First-principles data

Na4Au2O (I4/mmm) / DFT (r2SCAN) / formation enthalpy: -0.69 eV per atom
Rb3P (Fm-3m) / DFT (r2SCAN) / ρ_calc: 3.34 g cm⁻³ / ΔE vs. competing phases: 38 meV atom⁻¹ / crystal binding energy relative to isolated atoms: 1.65 eV per atom
LuInS3 (P63mc) / hybrid DFT (HSE06) / computed direct gap Eg^dir: 2.09 eV
RbReNCl5 (I4/mmm) / r²SCAN+rVV10 / volume per atom: 30.4 Å^3/atom